Within GGA-PBEsol, SnGeSi2O8 (Pm) (-0.75% biaxial strain in the (001) plane) is found to have an electron effective mass of 0.34 m_e.
Zr2NbN3 (Immm) was studied in r²SCAN, where its computed band gap equals 0.00 eV.